TlCuBiCl₆ in C2, #5 by r2SCAN meta-GGA -> net spin moment 0.11 μB/atom
IrCo in P-3m1, #164 by HISS -> net spin moment 1.13 μB/atom